Computed values

Within r²SCAN, Rh₂CuZn₃ in Cmmm, #65 is found to have a (ρλ)_max (worst transport axis) of 20.6 ×10⁻¹⁶ Ω m².
Within r²SCAN, Y₃ScRh₄ in P4/mmm, #123 is found to have a (ρλ)_max (worst transport axis) of 16.8 ×10⁻¹⁶ Ω m².
Within r²SCAN, IrIn₈Bi₂ in P1̄, #2 is found to have a (ρλ)_max (worst transport axis) of 29.9 ×10⁻¹⁶ Ω m².
LaIr₃Ga₂ in P6/mmm, #191 was studied in r²SCAN, where its (ρλ)_max (worst transport axis) equals 21.0 ×10⁻¹⁶ Ω m².
Within r²SCAN, PdAl₇ in Cmcm, #63 is found to have a (ρλ)_max (worst transport axis) of 10.7 ×10⁻¹⁶ Ω m².
YSn₃Se₆ in P2₁/m, #11 was studied in r²SCAN+rVV10, where its (ρλ)_max (worst transport axis) equals 150 ×10⁻¹⁶ Ω m².
Fe₂Co₃Ir₄ in C2/m, #12 was studied in r²SCAN, where its (ρλ)_max (worst transport axis) equals 14.2 ×10⁻¹⁶ Ω m² and its degree of transport spin polarisation equals 26 %.
Within r²SCAN, Sc₈RuGa₂ in C2/m, #12 is found to have a (ρλ)_max (worst transport axis) of 40.5 ×10⁻¹⁶ Ω m² and a degree of transport spin polarisation of 5 %.
Mn₃Co₂RhAs₃ in Amm2, #38 was studied in r²SCAN, where its (ρλ)_max (worst transport axis) equals 37.3 ×10⁻¹⁶ Ω m² and its degree of transport spin polarisation equals 23 %.
Within r²SCAN, Ti4Ni2Zn5 in P2/m is found to have a (ρλ)_max (worst transport axis) of 25.0 ×10⁻¹⁶ Ω m² and a degree of transport spin polarisation of -8 %.
Within r²SCAN, SrCoSi₂ in Cmcm, #63 is found to have a (ρλ)_max (worst transport axis) of 26.5 ×10⁻¹⁶ Ω m².
Within r²SCAN, SrZn₂Si₂ in P2₁/m, #11 is found to have a (ρλ)_max (worst transport axis) of 137 ×10⁻¹⁶ Ω m².
Hf2Pt2Sn in P4/mbm was studied in r²SCAN, where its (ρλ)_max (worst transport axis) equals 28.0 ×10⁻¹⁶ Ω m².
MnTa2Se6 in C2/m was studied in r²SCAN+rVV10, where its (ρλ)_max (worst transport axis) equals 126 ×10⁻¹⁶ Ω m² and its degree of transport spin polarisation equals -4 %.
VPt in Pmma, #51 was studied in r²SCAN, where its (ρλ)_max (worst transport axis) equals 25.9 ×10⁻¹⁶ Ω m².
Within r²SCAN, Co₄GeAs₃ in Pm, #6 is found to have a (ρλ)_max (worst transport axis) of 27.9 ×10⁻¹⁶ Ω m² and a degree of transport spin polarisation of -4 %.
La2Ni5Al5 in Pm was studied in r²SCAN, where its (ρλ)_max (worst transport axis) equals 46.7 ×10⁻¹⁶ Ω m².
Within r²SCAN+rVV10, Pt₂SbTe in R3m, #160 is found to have a (ρλ)_max (worst transport axis) of 19.4 ×10⁻¹⁶ Ω m².
Hf₃Mn₂Co₇ in R3̄m, #166 was studied in r²SCAN, where its (ρλ)_max (worst transport axis) equals 18.4 ×10⁻¹⁶ Ω m² and its degree of transport spin polarisation equals 37 %.
Within r²SCAN, Cr₂FeNi₉ in P4/mmm, #123 is found to have a (ρλ)_max (worst transport axis) of 15.0 ×10⁻¹⁶ Ω m² and a degree of transport spin polarisation of 11 %.
Within r²SCAN, NiSnTe in Pca2₁, #29 is found to have a (ρλ)_max (worst transport axis) of 92.0 ×10⁻¹⁶ Ω m².
Within r²SCAN, LaPdIn₆ in P4/mmm, #123 is found to have a (ρλ)_max (worst transport axis) of 32.2 ×10⁻¹⁶ Ω m².
Within r²SCAN, TiV2N in P4/nmm is found to have a (ρλ)_max (worst transport axis) of 28.0 ×10⁻¹⁶ Ω m².
Within r²SCAN, Ba₂AuZn₃In₄ in P4̄m2, #115 is found to have a (ρλ)_max (worst transport axis) of 26.0 ×10⁻¹⁶ Ω m².
Ti₃NbIn in Cmcm, #63 was studied in r²SCAN, where its (ρλ)_max (worst transport axis) equals 44.2 ×10⁻¹⁶ Ω m² and its degree of transport spin polarisation equals 15 %.
Within r²SCAN, Mg₁₄ZnSi in Amm2, #38 is found to have a (ρλ)_max (worst transport axis) of 15.3 ×10⁻¹⁶ Ω m².
Within r²SCAN, Y₃Ni₂Si₄ in C2/m, #12 is found to have a (ρλ)_max (worst transport axis) of 30.5 ×10⁻¹⁶ Ω m².
Within r²SCAN, Sc₄NiRu₂Sn in R3̄m, #166 is found to have a (ρλ)_max (worst transport axis) of 22.6 ×10⁻¹⁶ Ω m² and a degree of transport spin polarisation of 12 %.
SrFe2In3 in Cmcm was studied in r²SCAN, where its (ρλ)_max (worst transport axis) equals 109 ×10⁻¹⁶ Ω m².
Within r²SCAN, Ca₂ZrRh₃ in Cmmm, #65 is found to have a (ρλ)_max (worst transport axis) of 15.2 ×10⁻¹⁶ Ω m².
ScPd₂Ga in P6₃/mmc, #194 was studied in r²SCAN, where its (ρλ)_max (worst transport axis) equals 15.4 ×10⁻¹⁶ Ω m².
Tl₃Cr₂HfS₆ in C2/m, #12 was studied in r²SCAN, where its (ρλ)_max (worst transport axis) equals 442 ×10⁻¹⁶ Ω m² and its degree of transport spin polarisation equals 20 %.